First-principles data

At the HSE06 level, a (100)-oriented surface of Sc2AgGa2 [P4/mbm] (thickness t = 13.4 Å) (remark: doubtful: it includes the strain energy of another functional's geometry) shows a surface energy σ of 1.58 J m-2. According to PBEsol, a (100)-oriented surface of RhGa3 [P42/mnm] (thickness t = 16.2 Å) has a surface energy σ of 1.54 J m-2. According to vdW-DF3-opt2, a (001)-oriented surface of Ba2SrS3 [Immm] (thickness t = 13.2 Å) (remark: doubtful: it includes the strain energy of another functional's geometry) has a surface energy σ of 0.79 J m-2. According to SevenNet-0 (machine-learned potential), a (11-20)-oriented surface of KGdS2 [R-3m] (thickness t = 8.1 Å) has a surface energy σ of 0.64 J m-2. According to HSE06, a (10-10)-oriented surface of Cd3S2Te [P63mc] (thickness t = 7.4 Å) has a surface energy σ of 0.23 J m-2. At the MACE-MPA-0 (machine-learned potential) level, a (11-20)-oriented surface of Mn2AsSb [P-6m2] (thickness t = 3.7 Å) shows a surface energy σ of 0.69 J m-2. At the SevenNet-0 (machine-learned potential) level, a (11-20)-oriented surface of Ru2CoNi2Al3 [R3m] (thickness t = 6.1 Å) shows a surface energy σ of 1.87 J m-2. At the r2SCAN level, a (110)-oriented surface of MgZrRhZn [F-43m] (thickness t = 4.5 Å) shows a surface energy σ of 1.47 J m-2.